DFT results

compound & case & theory & P-P bond distance at the defect in a 64-site cell with one k-point [Å] \\
\hline
cubic cadmium(II) telluride & defect pair of a P-for-Te substitution and a P-for-Te substitution (PTe–PTe), q = +2, point group C1 & RPBE at r2SCAN's lattice & 2.217 \\